Ga3BN2P2 (P3m1) | PBEsol | theoretical energy gap: 0.00 eV
MnRu5Si4 (P4/mmm) | PBEsol (remark: not the ground state) | incompressibility: 264 GPa
CuMoF6 (R-3) | r2SCAN | D(E) averaged from about 0.2 eV below to about 0.2 eV above EF: 0.511 states/eV per atom | DOS spin polarization near EF: 100 % | max. atomic spin moment ms: 1.310 μ_B
BeMg3Se2Te2 (Pmm2) | WC (remark: doubtful: it includes the strain energy of another functional's geometry) | formation energy per atom: -0.85 eV per atom
ordered CuIn0.5Ga0.5O2 (P-6m2) | r²SCAN+D3(BJ)-ATM | atomic volume: 12.2 Å³ per atom
C2H6N10O2 (P-1), at a pressure of 3 GPa | HSE06+D3 | distance from C to its farthest first-shell neighbor: 1.424 Å
Pd3Fe (P63/mmc) | r2SCAN | crystal density: 10.80 g cm⁻³ | mean nearest-neighbour (NN) spacing: 2.703 Å | a-axis length: 5.498 Å | lattice parameter c: 4.408 Å | mean distance d_avg of the 12 nearest atoms from the Fe site: 2.726 Å
C8H12P4 (P-1) | r²SCAN+rVV10 | atomic volume: 12.3 Å³ per atom
TiSn3S6Se2 (C2) | r2SCAN | a-axis length: 12.62 Å | unit-cell parameter b: 7.394 Å | lattice parameter c: 7.391 Å | crystal density: 4.392 g cm⁻³ | mean nearest-neighbour (NN) spacing: 2.519 Å | ∠(a, c) of the conventional cell: 124.2 deg
Ba5ZnCd5 (Amm2), +1% biaxial strain parallel to (001) | SevenNet-0 (machine-learned potential) | energy relative to the unstrained structure: 0.558 meV atom⁻¹ | half-trace of the in-plane stress tensor (compression negative): 0.242 GPa
Co2AgCu (I-4m2) | EAM (force field) | atomic volume: 13.1 Å³ per atom
ZrMo2Se4Te2 (Cm), +3% biaxial strain parallel to (010) | BEEF-vdW | theoretical energy gap: 0.00 eV
GdAuOSe (P4/nmm) | PBEsol | magnetic moment: 1.75 μB per atom
Np3Se4 (I-43d), [001] axis strained uniaxially by +2.4% | r2SCAN | theoretical energy gap: 0.00 eV
Lu2Sn2O7 (Fd-3m), at 4 GPa | r2SCAN | atomic volume: 12.2 Å³ per atom
GeSb2Se4, two-dimensional (2D) nanosheet | HSE06 (remark: doubtful) | CBM depth below vacuum: 4.61 eV